Simulation summary

single Fe atom adsorbed on Ir(111)
functional: r²SCAN+rVV10
nearest-neighbour distance to Ir at the preferred adsorption site: 2.42 Å
adsorption height at the most stable site, measured from the clean surface's topmost atom: 1.83 Å
Bader charge in the ground-state adsorption site: 0.68 e
magnitude of the adatom's Hirshfeld magnetic moment (spin only) at the lowest-energy site: 3.56 Bohr magnetons
hcp−fcc hollow-site energy difference: -0.063 eV